Simulation summary

* In3PAs2 (#156), neutral missing indium atom (v_In) (site 3 of 6), 48-atom supercell, elemental reference states: SCAN+rVV10 (remark: doubtful: it includes the strain energy of another functional's geometry) ΔE_f 3.6 eV
* Sr6IrRh (#38), neutral carbon at an interstitial site (C_i), 24-atom supercell, elemental reference states: r²SCAN+D3(BJ) (remark: doubtful) ΔE_f 0.7 eV
* K2NaSbO4 (#82), neutral missing potassium atom (v_K) (site 2 of 2), 32-atom supercell, elemental reference states: r²SCAN+D3(BJ) ΔE_f 4.9 eV
* AgCu8In3 (Cm), neutral Cu vacancy (site 2 of 4), 36-atom cell, from the pure elements: r2SCAN ΔE_f 0.9 eV
* La3RhAl3Ge2 (#157), neutral nitrogen at an interstitial site (N_i), 27-atom supercell, elemental reference states: HSE06 (remark: doubtful: it includes the strain energy of another functional's geometry) ΔE_f -0.3 eV
* Pt4S4Se3Te (Pm), neutral S-on-Pt antisite (site 2 of 4), 24-atom cell, from the pure elements: rVV10 ΔE_f 2.0 eV
* BaPtIn3 (#129), neutral indium self-interstitial (In_i), 30-atom supercell, elemental reference states: PET-OMat-S (machine-learned potential) ΔE_f 1.1 eV
* YRhBi2 (P4/nmm), neutral Rh vacancy, 32-atom cell, from the pure elements: r²SCAN+SOC (remark: doubtful: it includes the strain energy of another functional's geometry) ΔE_f 0.0 eV
* SrMg2Ag9 (#166), neutral missing strontium atom (v_Sr), 48-atom supercell, elemental reference states: PET-MAD-S 1.6 (machine-learned potential) ΔE_f 2.8 eV
* CaGa2As2O7 (#155), neutral oxygen self-interstitial (O_i), 36-atom supercell, elemental reference states: HSE06 ΔE_f -1.0 eV
* Ag12CuIn3 (P4/mmm), neutral Ag vacancy (site 4 of 5), 32-atom cell, from the pure elements: LDA (remark: doubtful: it includes the strain energy of another functional's geometry) ΔE_f 1.2 eV
* RhNi3Ge4 (#6), neutral missing nickel atom (v_Ni) (site 1 of 3), 32-atom supercell, elemental reference states: PBEsol ΔE_f 1.5 eV
* Rb2TlInO4 (#10), neutral missing indium atom (v_In), 32-atom supercell, elemental reference states: HSE06 (remark: doubtful: it includes the strain energy of another functional's geometry) ΔE_f 9.4 eV
* scandium monoselenide (ScSe) (#194), neutral missing selenium atom (v_Se) (site 1 of 2), 32-atom host supercell, Sc-rich regime: SG4 ΔE_f 0.6 eV
* In4Al4PAs7 (R3m), neutral In vacancy (site 4 of 4), 48-atom cell, from the pure elements: BEEF-vdW (remark: doubtful: it includes the strain energy of another functional's geometry) ΔE_f 2.2 eV
* Sc3HfCu2 (#123), neutral scandium-on-hafnium antisite (Sc_Hf), 24-atom supercell, elemental reference states: r2SCAN ΔE_f 0.1 eV
* Na2LiRhH6 (Fm-3m), neutral Na vacancy, 40-atom cell, from the pure elements: WC ΔE_f 3.8 eV
* MgPd4Sb (#12), neutral antimony-on-palladium antisite (Sb_Pd) (next to 3 Mg, 7 Pd and 2 Sb), 36-atom supercell, elemental reference states: PBEsol ΔE_f 0.4 eV
* Sn2Ge3C (#8), neutral missing germanium atom (v_Ge) (next to 1 C), 30-atom supercell, elemental reference states: HSE06 (remark: doubtful: it includes the strain energy of another functional's geometry) ΔE_f 0.6 eV
* AgCuAl3 (#107), neutral missing silver atom (v_Ag), 45-atom supercell, elemental reference states: MACE-MPA-0 (machine-learned potential) ΔE_f 0.3 eV
* CaLa9Y2 (#123), neutral calcium self-interstitial (Ca_i), 24-atom supercell, elemental reference states: r²SCAN+SOC (remark: doubtful: it includes the strain energy of another functional's geometry) ΔE_f 0.8 eV
* In5GaSe6 (#156), neutral gallium-on-indium antisite (Ga_In) (site 4 of 5), 36-atom supercell, elemental reference states: BEEF-vdW (remark: doubtful: it includes the strain energy of another functional's geometry) ΔE_f -0.3 eV
* Mo2RhPt (#123), neutral platinum-on-rhodium antisite (Pt_Rh), 32-atom supercell, elemental reference states: PBEsol ΔE_f -0.1 eV
* Ag2PbGeS4 (#40), neutral germanium-on-lead antisite (Ge_Pb), 32-atom supercell, elemental reference states: LDA ΔE_f 0.8 eV
* HfTiMoCu (P4mm), neutral Mo vacancy, 32-atom cell, from the pure elements: optPBE-vdW (remark: doubtful: it includes the strain energy of another functional's geometry) ΔE_f 1.8 eV
* Ca3Au4Zn2In2 (#164), neutral indium-on-gold antisite (In_Au) (8-fold site), 33-atom supercell, elemental reference states: SG4 (remark: doubtful: it includes the strain energy of another functional's geometry) ΔE_f 0.8 eV
* MoRuCoAl9 (#1), neutral molybdenum-on-aluminum antisite (Mo_Al) (site 3 of 5), 36-atom supercell, elemental reference states: PBEsol ΔE_f 0.4 eV
* Ti3ZnCN (#164), neutral missing nitrogen atom (v_N), 48-atom supercell, elemental reference states: PBEsol ΔE_f 4.0 eV
* ScHf2NbO8 (#82), neutral missing hafnium atom (v_Hf) (4-fold site), 24-atom supercell, elemental reference states: MACE-MPA-0 (machine-learned potential) ΔE_f 15.9 eV
* SrPbTeO6 (#149), neutral lead self-interstitial (Pb_i), 27-atom supercell, elemental reference states: HSE06 (remark: doubtful: it includes the strain energy of another functional's geometry) ΔE_f 0.9 eV
* Cs2SnBr4I2 (#139), neutral iodine-on-bromine antisite (I_Br), 36-atom supercell, elemental reference states: PBEsol ΔE_f 0.4 eV
* SrCaIr2Si2 (#99), neutral calcium-on-strontium antisite (Ca_Sr), 24-atom supercell, elemental reference states: LDA (remark: doubtful: it includes the strain energy of another functional's geometry) ΔE_f 0.1 eV